{"compound": "diamond cubic Si", "space_group": "#227", "system": "vanadium in an interstitial position, charge 0, spin 5/2, about Td symmetry, nucleus: Si with 4 Si at 2.31 to 2.35 Å, 4.8 Å from the atom with the most spin, mean of 4 alike", "method": "r2SCAN on HSE06 geometries", "remark": "the ground state is unsure", "local spin population from Voronoi analysis [electrons]": 0.017}